Q: What does DFT (r2SCAN) give for B₂S₃ (Cmc2₁) (+1% [100] uniaxial strain, lateral dimensions fixed)?
A: The static dielectric constant ε_0 is 7.9.

Task: estimate the OFR2 result for BiIn₂SbTe₆ (Cm) (shear strain of +2.25% between the [100] and [010] directions) (remark: doubtful: the k-mesh, or the interpolation on it, may be too coarse).
Answer: N(E) within ~0.2 eV of E_F 0.096 states/eV per atom

Task: estimate the DFT (PBEsol) result for Ta₂NbIr (P4₂/mmc).
Answer: elastic tensor component C33 495.3 GPa, elastic tensor component C44 96.43 GPa, ν_H 0.290, polycrystalline longitudinal sound velocity 5.114 km/s, transverse elastic wave velocity in the polycrystal 2.780 km/s and Debye temperature from elastic constants 361.1 K

Task: estimate the DFT (r2SCAN) result for Ga₃AlN₃As (P3m1).
Answer: lowest optical phonon frequency at Γ (imaginary shown as negative) 64.18 cm^-1